HSE run on NiTe4O12 (P1) finished: largest unsigned sphere-projected magnetic moment among nickel sites = 1.69 μB